First-principles data

Pt(CH3C(O)CHC(CH2)O) adsorbed on Si-terminated PtSi(011) (axes b < a < c)
functional: rev-vdW-DF2
longest C-O bond length in the adsorbate: 1.36 Å

the gas-phase dissociative electron attachment e⁻ + BCl2(AsH3) → BCl(AsH3)⁻ (rearranged) + Cl
functional: B2GP-PLYP-D3(BJ)//ωB97X-D3(BJ)
remark: not checked against measurements
0 K thermochemical threshold energy: 0.72 eV

InGaZnO4 (amorphous, low density, 5.24 g/cm³), Zn atom (bonded to 4 O; 3.40 Å from the defect) (the higher in shift of 2 such) at interstitial H (charge -1; as a hydroxyl; nearest metals Zn at 2.4 Å, Zn at 2.4 Å, Ga at 2.7 Å, In at 3.0 Å and Zn at 3.4 Å)
functional: DFT-r2SCAN
remark: not checked against measurements; a learned potential made the glass; metals trap two of the electrons, and in HSE06 such forms are almost never as stable as charge +1; includes a lasting rearrangement of the glass; without the cell's charged background, about 0.2 eV higher per unit of positive charge; with the core hole its sign may differ
Zn 1s binding energy shift without final-state effects, relative to the Zn average in the defect-free film: -0.14 eV
initial-state Zn 1s core-level binding energy shift relative to the same atom in the defect-free structure: -0.11 eV

Ti(CH3)(NH2)Cl3* → Ti(CH3)(NH)Cl3* + H* on N/Ti-terminated TiN(100)
functional: harmonic transition-state theory on r2SCAN+rVV10//rev-vdW-DF2
remark: the same calculation in rev-vdW-DF2 missed its lab check on barriers
log10 of the forward rate constant in s⁻¹ at 200 °C: -0.4
log10 of the forward rate constant in s⁻¹ at 300 °C: 1.9
log10 of the forward rate constant in s⁻¹ at 400 °C: 3.5
base-10 logarithm of the per-site reverse rate constant in s⁻¹ at 300 °C and unit coverages: 6.7

surface step C2H2* + O* → CHC* + OH* on the (10-11) face of ruthenium
functional: RPBE//rev-vdW-DF2
energy barrier measured from the isolated adsorbed reactants: 1.36 eV

surface step Ta(CH3O)(ads) → Ta(ads) + CH3O(ads) on Al3Ta(110) with Al termination
functional: optB88-vdW//rev-vdW-DF2
remark: the same calculation in rev-vdW-DF2 missed its lab check
energy barrier for the surface reaction from the adsorbed initial state: 0.96 eV

c-Si, Ir_Si defect, most favourable atomic arrangement for each defect charge
functional: DFT-r2SCAN
one third of the trace of the isotropic elastic dipole tensor, Tr(P)/3, in the +1 charge state with the Fermi energy at the valence-band edge (positive if the defect expands the lattice): -1.5 eV

defect complex of an oxygen vacancy and an added hydrogen atom near the a-SiO2/a-InGaZnO4 heterointerface, d_int = 0.7 Å (in a-InGaZnO4, from interface #2)
functional: HISS
remark: one site in one model; the glass itself may hold the carrier; the passivant doesn't stay bonded at the defect; includes a wider rearrangement of the stack; its depth differs with its charge; the same calculation in HSE06 missed its lab check
Fermi level above the amorphous InGaZnO4 VBM at which charge states +3 and +1 have equal formation energy: 3.51 eV